DFT results

Nb3MnSi2Sn2 (P-6m2) by r2SCAN => formation energy -0.2 eV/atom
BaS6 (C2/c, no. 15) by SOGGA => formation energy -0.6 eV/atom
moganite (silicon dioxide) (C2/c, no. 15), under uniaxial strain of -3% in the [100] direction by MGGAC => theoretical band gap 7.2 eV; vs expt.: unstrained SiO2 (quartz, P3121): band gap 9.0 eV (approximate)
IrF4 (iridium tetrafluoride) (Fdd2, no. 43), P = 5 GPa by HSE12s => theoretical band gap 2.2 eV
HfAgCuAl (F-43m, no. 216) by SCAN => formation energy -0.3 eV/atom
Y3Cu2Au (P4/mmm, no. 123) by PET-OMat-S (machine-learned potential) => shear modulus (Hill average) 30.45 GPa, Young's modulus (Hill average) 80.20 GPa, elastic constant C11 105.5 GPa, elastic constant C12 54.72 GPa, elastic constant C13 57.14 GPa, elastic constant C33 108.7 GPa
LiTiIrSi (F-43m) by TPSS => volume 13 Å³/atom
Ni4Au2Ag3 (C2/m, no. 12) by HSE06 => theoretical band gap 0.0 eV